Simulation summary

compound, space group, case, theory, remark, result
BiKMg2RbSb, "Imm2, No. 44", -, WC, -, formation energy referenced to the P4mm phases of RbKMg2Bi2 and RbKMg2Sb2 1.521 meV atom⁻¹
CoScZr2, "Pnma, No. 62", "(100) surface plane, 12.3 Å thick film", DFT (LDA), doubtful: it includes the strain energy of another functional's geometry, surface energy γ 2.0 J m⁻²